Computed values

| crystal | space group | system | theory | volume [Å³/atom] |
|---|---|---|---|---|
| TiNb$_3$Li$_4$ | Im$\bar{3}$m, no. 229 | (111) plane strained biaxially by -3% | PBEsol | 14.3 |
| CoNi$_2$Pd | P3m1, no. 156 | - | MACE-MPA-0 (machine-learned potential) | 12.2 |